Computed values

scalar-relativistic r2SCAN run on free pair of neutral niobium and ruthenium atoms, projectile: Nb, target: Ru at rest, energy: lab frame, scattering: classical, potential: repulsive part, state: lowest found (remark: not checked against measurements) finished: Sn at 192 eV = 416 eV Å², Sn at 576 eV = 851 eV Å², Sn at 1919 eV = 1680 eV Å², Sn at 5758 eV = 2670 eV Å²
scalar-relativistic r2SCAN run on an isolated pair of neutral C and Fe atoms, lowest electronic state found, classical scattering by the repulsive part of the potential, Fe striking C at rest, by laboratory energy (remark: not checked against measurements) finished: Sn at 565 eV = 291 eV Å², Sn at 1695 eV = 520 eV Å², Sn at 5649 eV = 807 eV Å², Sn at 16948 eV = 990 eV Å²